First-principles data

Sr2BaSb2 (P-3m1), electrons
functional: r2SCAN with spin–orbit coupling
highest power factor over relaxation time (300 K): 10 ×10¹⁰ W/(m K² s)
highest power factor over relaxation time (600 K): 27 ×10¹⁰ W/(m K² s)
highest power factor over relaxation time (900 K): 41 ×10¹⁰ W/(m K² s)

CdC2O4·3H2O (P-1), electrons
functional: HSE06 with spin–orbit coupling
remark: The electrons are so heavy that they may hop rather than move in bands, which the calculation assumes
highest power factor over relaxation time (300 K): 8.0 ×10¹⁰ W/(m K² s)
highest power factor over relaxation time (600 K): 8.9 ×10¹⁰ W/(m K² s)
highest power factor over relaxation time (900 K): 8.9 ×10¹⁰ W/(m K² s)

ordered Cd0.8Zn0.2Se (R3m), electrons
functional: r2SCAN with spin–orbit coupling
highest power factor over relaxation time (300 K): 1.2 ×10¹⁰ W/(m K² s)
highest power factor over relaxation time (600 K): 3.4 ×10¹⁰ W/(m K² s)
highest power factor over relaxation time (900 K): 6.1 ×10¹⁰ W/(m K² s)

Rb3ZnH5 (I4/mcm), electrons
functional: r2SCAN with spin–orbit coupling
highest power factor over relaxation time (300 K): 11 ×10¹⁰ W/(m K² s)
highest power factor over relaxation time (600 K): 33 ×10¹⁰ W/(m K² s)
highest power factor over relaxation time (900 K): 58 ×10¹⁰ W/(m K² s)